First-principles data

tetragonal C3S (space group P4/nmm) by r2SCAN -> rigidity modulus 58 GPa, modulus of elasticity in tension 149 GPa [experiment: Ca3SiO5 (phase not stated): Young's modulus 135 GPa]